First-principles data

InGaZnO4 in the amorphous state, In atom (bonded to 6 O; 3.69 Å from the defect) at an O vacancy holding one H (charge -1; as H on metal; the missing O was bonded to 1 In, 1 Ga and 1 Zn; nearest metals In at 1.5 Å, Ga at 1.6 Å, Ga at 2.6 Å, Ga at 3.5 Å and Ga at 3.6 Å)
functional: r2SCAN
remark: not checked against measurements; a learned potential made the glass; the structure isn't a minimum in HSE06; metals trap two of the electrons, and in HSE06 such forms are almost never as stable as charge +1; without the cell's charged background, about 0.2 eV higher per unit of positive charge; with the core hole its sign may differ
initial-state In 1s core-level shift (CLS) from the mean In binding energy in the defect-free film: -0.14 eV
ΔEB(In 1s, initial state) with respect to the same site in the defect-free cell: -0.04 eV